Computed values

When quicklime (uniaxial strain ∥ [110]: +2.4%, transverse dimensions constant) is calculated with TM, the E_strain is 4.928 meV per atom and the applied uniaxial stress (σ > 0 for tension) is 5.156 GPa.

We ran PBEsol on Pb2ZnSeTe2 [I4/mmm] (remark: without LO-TO splitting) and found that its top zone-centre optical mode is 205 1/cm.

We ran r²SCAN on HfCuCd [P-62m, No. 189] and found that its volume per atom is 17.6 Å³ per atom.

We ran r²SCAN on CoPt3Ni12 [P4/mmm] and found that its electronic density of states near the Fermi level (within about 0.4 eV) is 1.110 states/eV per atom, its spin polarization near EF is -71.10 % and its highest spin magnetic moment among all atomic sites is 2.036 μ_B.

We ran vdW-DF-C09 on Hf2TiPd2Ni2P4 [Pm] (at 8 GPa) and found that its electronic density of states near the Fermi level (within about 0.4 eV) is 0.316 states/eV per atom.

When Pb2CdO2I2 [C2/m, No. 12] is calculated with rVV10, the effective mass of electrons is 0.44 mₑ.

When PbZnTe2 [R3m, No. 160] (under biaxial strain of -1% in the (0001) plane) is calculated with rSCAN, the effective mass of electrons is 0.35 mₑ.

We ran rev-vdW-DF2 on Sc2STe2 [R-3m, No. 166] (+1.6% biaxial (0001) strain at constant perpendicular cell length) and found that its electronic density of states near the Fermi level (within about 0.2 eV) is 0.137 states/eV per atom, its E_strain is 3.375 meV per atom and its average in-plane normal stress (+ tensile, − compressive) is 1.461 GPa.

When InSb3S2Te4 [Pm, No. 6] (+2% biaxial (001) strain at constant perpendicular cell length) is calculated with evGW@r²SCAN, the calculated Eg^dir is 1.119 eV.

We ran LDA on V9O17 [P-1, No. 2] (+1.5% biaxial (001) strain at constant perpendicular cell length) and found that its magnetization M is 0.42 μB per atom.

When ZnCdSb8 [P-1, No. 2] is calculated with PBEsol, the crystallographic density Dx is 6.525 g/cc, the mean nearest-neighbour distance is 2.809 Å, the lattice parameter a is 5.841 Å, the cell parameter along the b axis is 6.048 Å, the unit cell dimension c is 8.382 Å and the mean distance between the Sb site and its first-shell neighbors is 2.853 Å.

We ran LDA+SOC on CuAuLi8 [I41/a, No. 88] (under biaxial strain of -0.5% in the (001) plane) and found that its volume per atom is 14.5 Å³ per atom.